crystal; case; functional; result
one Pd atom on substrate-free monolayer 1H-WSe2 with an isolated O_Se point defect in the top Se sublayer; transition-state structure for through-plane migration across the sheet; r2SCAN+rVV10; "height above the mid-plane of the sheet -0.09 angstrom; Bader charge on the Pd atom -0.23 e; Hirshfeld spin population of Pd, N↑ − N↓ 0.01 Bohr magnetons; total magnetic moment 0 Bohr magnetons; shortest palladium–selenium distance 2.40 angstrom; shortest palladium–tungsten distance 2.44 angstrom"
one Bi atom on a substrate-free GaSe single layer with an isolated Se vacancy in the uppermost Se plane; transition-state structure for through-plane migration across the sheet; r2SCAN+rVV10; "height above the mid-plane of the sheet -0.91 angstrom; Bader charge on the Bi atom 0.70 e; Hirshfeld spin population of Bi, N↑ − N↓ 0.24 Bohr magnetons; total magnetic moment 1 Bohr magnetons; shortest bismuth–gallium distance 2.73 angstrom; shortest bismuth–selenium distance 2.73 angstrom"
one Ne atom on free-standing monolayer 1H-WS2 with one S vacancy in the upper face; in its physisorption well on the upper side; r2SCAN+rVV10; "height above the sheet's mid-plane 3.64 Å; off-center distance from the middle of the defect, parallel to the surface 0.14 angstrom; Ne Bader charge -0.02 e; smallest separation between the guest neon and any tungsten atom of the host sheet 4.00 angstrom; smallest separation between the guest neon and any sulfur atom of the host sheet 3.58 angstrom; maximum atomic displacement Δr_max within the membrane 0.00 angstrom"
1T-SnS2 monolayer, free-standing, with one top-side S point vacancy and one Bi atom; transition-state structure for through-plane migration across the sheet; r2SCAN+rVV10; "height above the mid-plane of the sheet 1.55 angstrom; Bader charge on the Bi atom 0.35 e; Hirshfeld spin population of Bi, N↑ − N↓ 0.38 Bohr magnetons; total magnetic moment 1 Bohr magnetons; shortest bismuth–sulfur distance 2.62 angstrom; shortest bismuth–tin distance 2.96 angstrom"